First-principles data

K2NaNb3S9 in P3m1 was studied in PBEsol (remark: doubtful: it includes the strain energy of another functional's geometry), where its excess enthalpy over a mechanical mixture of R3m KNbS3 and R3m NaNbS3 equals -0.017 meV per atom.
Within HSE06@PBE, monoclinic Ga4InAlAs6(0 1 0) surface in Cm, monoclinic (6.1 Å slab) is found to have a theoretical direct band gap of 1.081 eV.
normal spinel nickel aluminate was studied in PBEsol, where its ΔHf equals -2.3 eV/atom. When NiAl2O4 (Fd-3m) is measured, the formation enthalpy is -1915.9 kJ/mol, or -2.8367 eV/atom (298 K).
Within LDA, a two-dimensional crystal of monoclinic Bi2Sb2As3Br3 in Cm, monoclinic (1L) is found to have a theoretical direct band gap of 0.462 eV.